Calculated properties

Q: What does vdW-DF2 give for Mg₃Cd₃Se₅Te (space group P3m1, #156) (under uniaxial strain of -2.4% in the [0001] direction)?
A: The strain energy is 3.051 meV atom⁻¹ and the uniaxial stress σ (positive in tension) is -1.266 GPa.

Task: estimate the HSE result for KAgF₂ (space group R3̄m, #166).
Answer: volume 22.8 Å³ per atom